Simulation summary

## 4H-SiC (P63mc, hexagonal), defect pair of O substituting for C and S substituting for C, 4H polytype, charge +1, C1 symmetry, atom: the defect's O, with 3 Si as neighbours
r²SCAN results
remark: a nearby empty level may soften the modes too much; may depend on the cell's size and k-points
highest single-atom vibrational wavenumber with all other atoms frozen: 527 1/cm
ν̃_E (intermediate-stiffness axis, all other atoms fixed): 474 1/cm
ν̃_E (softest axis, all other atoms fixed): 336 1/cm

## c-Si, defect pair of a substitutional Sb dopant and C in an interstitial position, charge -1, Cs symmetry, atom: the defect's C, with 3 Si as neighbours
r²SCAN results
highest single-atom vibrational wavenumber with all other atoms frozen: 934 1/cm
ν̃_E (intermediate-stiffness axis, all other atoms fixed): 753 1/cm
ν̃_E (softest axis, all other atoms fixed): 225 1/cm

## monoclinic HfO2 (P21/c), interstitial N, charge -1, at a 3-fold site of O, C1 symmetry, atom: the defect's N, with 1 O and 3 Hf as neighbours
r²SCAN results
remark: the structure may be metastable in r2SCAN
highest single-atom vibrational wavenumber with all other atoms frozen: 695 1/cm
ν̃_E (intermediate-stiffness axis, all other atoms fixed): 660 1/cm
ν̃_E (softest axis, all other atoms fixed): 506 1/cm

## α-quartz SiO2, defect pair of N substituting for O and S substituting for O, charge +1, C1 symmetry, atom: the defect's N, with 1 S and 2 Si as neighbours
r²SCAN results
highest single-atom vibrational wavenumber with all other atoms frozen: 885 1/cm
ν̃_E (intermediate-stiffness axis, all other atoms fixed): 712 1/cm
ν̃_E (softest axis, all other atoms fixed): 356 1/cm

## β-Si3N4 (P63/m, hexagonal), defect pair of C substituting for Si and C substituting for Si, charge -2, Cs symmetry, atom: the other of the defect's two C, with 3 N and 1 C as neighbours
r²SCAN results
remark: further local modes may be missing
highest single-atom vibrational wavenumber with all other atoms frozen: 991 1/cm
ν̃_E (intermediate-stiffness axis, all other atoms fixed): 863 1/cm
ν̃_E (softest axis, all other atoms fixed): 786 1/cm